Simulation summary

DFT-PBEsol gives Ti2NiAl5 (P2) (at 16 GPa) a volume of 13.4 Å³/atom.